The reaction Zn* + 2 F* + en(g) → Zn vacancy + ZnF2(en)(g) (en = ethylenediamine) at a top Zn atom (originally bonded to 4 F and 1 O) on fluorinated wurtzite ZnO (10-10) surface with an F coverage of 11.9 nm⁻² (A = 1.34 nm² per surface cell) was studied in r²SCAN+rVV10 (remark: not checked against measurements; the surface is metastable, as it has a lower form), where its energy of the overall reaction per atom removed equals 1.05 eV.

Within ωB97M-V//r²SCAN+rVV10, the etch reaction ZrF4(s) + C2H6(g) → ZrF3(C2H5)(g) + HF(g) of bulk ZrF4 (space group C2/c) (remark: only r2SCAN+rVV10 has a lab check's verdict) is found to have an energy of the overall reaction per atom removed of 5.03 eV.